First-principles data

gaseous SeCl(NHtBu) (name: (tert-butylamido)chloroselenium) was studied in G0W0@ωB97X-D3(BJ)//ωB97X-D3(BJ), where its BE of occupied level 7 (levels counted from the highest, degeneracies grouped) equals 13.4 eV, its BE of occupied level 8 (levels counted from the highest, degeneracies grouped) equals 13.5 eV, its BE of occupied level 9 (levels counted from the highest, degeneracies grouped) equals 13.9 eV, its BE of occupied level 10 (levels counted from the highest, degeneracies grouped) equals 14.3 eV, its BE of occupied level 11 (levels counted from the highest, degeneracies grouped) equals 14.9 eV and its BE of occupied level 12 (levels counted from the highest, degeneracies grouped) equals 15.8 eV. Within G0W0@ωB97X-D3(BJ)//ωB97X-D3(BJ), gaseous ZrHCl3 (name: trichlorohydridozirconium) (remark: not checked against measurements) is found to have a BE of occupied level 7 (levels counted from the highest, degeneracies grouped) of 38.8 eV. Within G0W0@ωB97X-D3(BJ)//ωB97X-D3(BJ), gaseous tmeda (name: tetramethylethylenediamine) is found to have a BE of occupied level 7 (levels counted from the highest, degeneracies grouped) of 14.0 eV, a BE of occupied level 8 (levels counted from the highest, degeneracies grouped) of 14.8 eV, a BE of occupied level 9 (levels counted from the highest, degeneracies grouped) of 15.4 eV, a BE of occupied level 10 (levels counted from the highest, degeneracies grouped) of 15.9 eV, a BE of occupied level 11 (levels counted from the highest, degeneracies grouped) of 16.5 eV and a BE of occupied level 12 (levels counted from the highest, degeneracies grouped) of 18.6 eV. Within G0W0@ωB97X-D3(BJ)//ωB97X-D3(BJ), gaseous SeF3 (name: selenium trifluoride) (remark: not checked against measurements) is found to have a BE of occupied level 7 (levels counted from the highest, degeneracies grouped) of 15.6 eV, a BE of occupied level 8 (levels counted from the highest, degeneracies grouped) of 16.7 eV, a BE of occupied level 9 (levels counted from the highest, degeneracies grouped) of 17.1 eV, a BE of occupied level 10 (levels counted from the highest, degeneracies grouped) of 18.0 eV, a BE of occupied level 11 (levels counted from the highest, degeneracies grouped) of 18.5 eV and a BE of occupied level 12 (levels counted from the highest, degeneracies grouped) of 23.9 eV.